HSE06 on r2SCAN geometries run on amorphous GaZnO_x (Ga/Zn = 1/5), Zn atom (bonded to 4 O and 1 H; to 4 O without the defect; 1.96 Å from the defect) at interstitial H (charge -1; as H on metal; nearest metals Ga at 1.6 Å, Zn at 2.0 Å, Zn at 2.8 Å, Zn at 2.9 Å and Zn at 3.1 Å) (remark: such values missed their lab check; a learned potential made the glass; usually not the lowest form at this charge; includes a lasting rearrangement of the glass) finished: ⁶⁷Zn quadrupole coupling C_Q (eQV_zz/h) = 20.1 MHz
HSE06 ΔSCF on r2SCAN geometries run on underdense amorphous InGaZnO4 of density 4.75 g/cm³, O atom (neighbours Zn at 1.87 Å (which has 4 O), In at 2.03 Å (4 O), In at 2.05 Å (5 O); 2.51 Å from the defect) at an O vacancy holding one H (charge +1; as H on metal; the missing O was bonded to 3 In; nearest metals In at 2.2 Å, In at 2.2 Å, In at 3.0 Å, Zn at 3.2 Å and In at 3.7 Å) (remark: not checked against measurements; a learned potential made the glass; without the cell's charged background, about 0.2 eV higher per unit of positive charge) finished: O 1s XPS binding energy shift vs. the mean over O atoms in the defect-free film = -0.08 eV
r2SCAN-D4//ωB97X-D3(BJ) run on gas-phase dissociative ionization e⁻ + GeMe3(acac) → GeMe2(acac)⁺ + CH3 + 2 e⁻, acac: acetylacetonato (remark: not checked against measurements) finished: 0 K thermochemical threshold energy = 7.33 eV
r2SCAN+rVV10 run on bare W(110), reaction HfCl4 → HfCl3* + Cl* at a full inhibitor layer of benzotriazole (bound by benzotriazole → C6H5N3*; 2.0 per nm²), less one molecule per cell,, 1.48 nm² cell finished: length of the reacting Hf–Cl bond in the transition-state structure = 3.30 angstrom, length of the reacting Cl–W bond in the transition-state structure = 2.51 angstrom
r2SCAN+rVV10 run on H-terminated Ge(111) (one H per top Ge atom) with 2.4 H per nm² replaced by I, 1.25 nm² cell finished: initial-state mean Bader charge of the surface germanium atoms that go on to bond 1 added I = 0.31 e, mean Bader charge of surface Ge bonded to 1 added I, after modification = 0.24 e, mean Ge–Ge back-bond length before modification, for back bonds that stay intact, surface Ge bonded to 1 of the added I = 2.438 angstrom, mean interatomic distance along intact Ge–Ge back bonds in the modified surface, for surface Ge binding 1 added I = 2.442 angstrom
r2SCAN on r2SCAN+rVV10 geometries run on dried amorphous SiO2, with strained, exposed Si and 1.4 free OH per nm², C atom (bonded to H, 2 C and N; one of 2 alike) of intact adsorbed SiH3(NiPr2), coverage 0.69 per nm² (remark: one small patch, and a learned potential made the glass; the surface is metastable, as it has a lower form; at best metastable, as a reacted form is lower) finished: net Bader charge of the carbon atom in the ground state = 0.24 e, C Bader charge (core-hole state, incl. hole charge) = -0.78 e, adsorbate Bader electron gain in the core-hole state (overstates charge transfer) = 0.10, max–min spread in initial-state C 1s chemical shifts among like atoms = 0.13 eV
hybrid DFT (HSE06) run on diamond cubic Si, vacancy–O complex (V_Si–O_i), net spin 1 μB at charge +1 and 0 μB at charge 0 (remark: a lower electronic state was found; such values missed their lab check) finished: Franck–Condon energy EFC in final charge state 0, from the ground-state geometry of initial charge state +1 = 0.35 eV
B3LYP-D4/C-PCM with no outer waters run on [Hg(C2H3N3)(H2O)5]2+ (solvent: water), octahedral, singlet, ligand bound by 1 ring N, protonated at ring N; ligand, in any protonation state: 1,2,4-triazole finished: O–H bond length for the most positively charged H = 0.973 angstrom, ZPVE = 474.7 kJ mol⁻¹, CN(Hg) = 6
a collision-limit estimate on CCSD(T)//PBE0-D3(BJ) run on gas-phase reaction MoOBr4 → MoOBr3 + Br (remark: not checked against measurements) finished: log10 of the upper limit to the high-pressure-limit rate constant (s⁻¹) at 200 °C = 3.6, log10 of the upper limit to the high-pressure-limit rate constant (s⁻¹) at 300 °C = 6.0, log10 of the upper limit to the high-pressure-limit rate constant (s⁻¹) at 400 °C = 7.7
DFT (r2SCAN) run on substitutional hydrogen on an oxygen site, H_O, in amorphous indium gallium zinc oxide (In:Ga:Zn = 3:1:1), charge 0, with H bonded to In at 1.83 Å, In at 1.97 Å, and 2.79 Å from the nearest O (remark: a learned potential made the glass) finished: Bader net charge on hydrogen = -0.43 e
DD-PBE0 on HSE06 geometries run on 3C-SiC, interstitial N atom (N_i), 3C polytype, charge +2, spin 1/2, about C2v symmetry, nucleus: Si with 3 C at 1.83 to 1.86 Å and 1 N at 1.85 Å, 1.85 Å from the atom with the most spin, mean of 2 alike finished: integrated spin magnetization in the atom's Voronoi volume = 0.000 electrons
rev-vdW-DF2 run on Ru(CH2CHCHCH)(PhEt) adsorbed on Ru(0001), PhEt: ethylbenzene finished: sum of net atomic Bader charges over the adsorbate = -0.26 e, ΔΦ (after minus before adsorption) at one adsorbate per 1.59 nm² = -1.22 eV, top harmonic vibrational frequency of the adsorbed species = 3111 cm-1
ωB97M-V//r2SCAN+rVV10 run on β-phase Si3N4(10-10) with surface group densities of 4.5 nm⁻² (NH2) and 4.5 nm⁻² (NH), reaction N-H* + SiMe3(NMe2) → N-SiMe3* + HNMe2 (first ligand exchange), 1.32 nm² cell (remark: r2SCAN+rVV10 missed its lab check on barriers) finished: Ea from the adsorbed state = 1.83 eV, transition-state energy relative to the separated reactants = 1.05 eV, reverse barrier from the adsorbed products = 1.65 eV, max(Ej − Ei) over all states i and later states j of the reaction path, including the desorbed state = 1.83 eV
DFT (r2SCAN) run on P21/c ZrO2 with 3.12% of the cations replaced by Ba and 6.25% by Ta, stress-free, one quasi-random Zr29Ta2BaO64 cell (remark: not checked against measurements) finished: ε∞ (mean) = 4.91
r2SCAN-D4//ωB97X-D3(BJ) run on dissociative (e,2e) reaction of gas-phase VOF3 leading to neutral VOF2 and the F⁺ ion (remark: not checked against measurements) finished: 0 K thermochemical threshold energy = 22.89 eV
RPBE//rev-vdW-DF2 run on COH(a) → CO(a) + H(a) on the Mo(110) facet (remark: not checked against measurements) finished: reaction energy relative to isolated adsorbed species, without coadsorbate interactions = -0.78 eV
optB88-vdW//rev-vdW-DF2 run on Al(CH3)3I adsorbate on the Al/Sc-terminated Al3Sc(111) facet (remark: the same calculation in rev-vdW-DF2 missed its lab check; an adsorbate has partly split) finished: formation energy ΔEf with respect to solid aluminum and gaseous CH4, HI and H2 = -0.94 eV
r2SCAN+rVV10//rev-vdW-DF2 run on rhodium deposition via RhH(PF3)4(g) + 9/2 O3(g) → Rh(s) + 4 POF3(g) + 9/2 O2(g) + 1/2 H2O(g) (remark: this method missed its lab check, putting depositions too far uphill) finished: electronic contribution to the reaction energy = -19.09 eV, free energy change of the reaction at 200 °C, 1 bar of each gas = -21.22 eV, free energy change of the reaction at 300 °C, 1 bar of each gas = -21.68 eV, free energy change of the reaction at 400 °C, 1 bar of each gas = -22.12 eV
scalar-relativistic LDA run on isolated neutral Co–Te atom pair, lowest electronic state found, spin-unrestricted (remark: unlike r2SCAN's) finished: net number of unpaired spins at a separation of 1.4 Å = 1, net number of unpaired spins at a separation of 1.5 Å = 1
DFT (r2SCAN) run on monoclinic HfO2 [P21/c], C on O's site next to interstitial Cu, in its lowest form at each charge (remark: the supercell may bias an open shell's anisotropy; not checked against measurements) finished: minimum principal component of the elastic dipole tensor for q = 0 (positive = expansive) = 10.1 eV, P2 (q = 0), elastic dipole tensor eigenvalue with P1 ≤ P2 ≤ P3 (positive for expansion) = 11.9 eV, maximum eigenvalue of the elastic dipole tensor Pij for q = 0 (positive = expansive) = 20.4 eV
rev-vdW-DF2 run on reaction acac* → CH3C(O)CHC(CH2)O* + H* on Si-terminated CoSi2(111), acac: acetylacetonate (remark: not checked against measurements) finished: reaction energy relative to isolated adsorbed species, without coadsorbate interactions = -0.35 eV
r2SCAN-D4//ωB97X-D3(BJ) run on gaseous Ru(OH)3⁻, singlet, anion of: trihydroxoruthenium (remark: a ground state's spin is unsure) finished: relative electronic energy of the triplet (singlet = 0) = 0.05 eV, electronic energy difference E(quintet) − E(singlet) = 0.34 eV
DFT (PBEsol) run on Cu segregated at the Σ3 (112)[1-10] symmetric tilt grain boundary in fcc Ir, one solute atom per 0.72 nm² (remark: only its sign in r2SCAN was checked against measurements) finished: Rice-Wang change in cleavage work per impurity atom (negative when embrittling), impurity at its minimum-energy site on either cleaved surface = -0.76 eV
r2SCAN+rVV10 run on an antiparallel bilayer of SnS2 on H-MoTe2 in AbA CbA stacking, sites lettered from the bottom, anions in capitals, strained to a common lattice (remark: not checked against measurements) finished: Ev(K) vs. top-surface vacuum level = -5.249 eV, share of the VBM partial charge density in layer 1 from the bottom = 100 %, share of the VBM partial charge density in layer 2 from the bottom = 0.00 %, M-valley conduction band edge Ec relative to the vacuum level on the upper side = -5.030 eV, layer 1 character of the conduction-band minimum (bottom layer = 1) = 8 %, layer 2 character of the conduction-band minimum (bottom layer = 1) = 92 %